| Crystal | Case | Functional | Remark | Interatomic distance between the reacting hafnium and chlorine atoms at the transition state [angstrom] | Interatomic distance between the reacting hafnium and tungsten atoms at the transition state [angstrom] | Interatomic distance between the reacting chlorine and tungsten atoms at the transition state [angstrom] |
|---|---|---|---|---|---|---|
| clean (110) facet of W | reaction HfCl4 → HfCl3* + Cl* at a full inhibitor layer of 1-octanethiol (bound by OctSH → C8H17S* + ½ H2; 6.1 per nm²), lateral cell area: 1.48 nm² | r2SCAN+rVV10 | an unconfirmed saddle | 3.92 | 2.78 | 2.47 |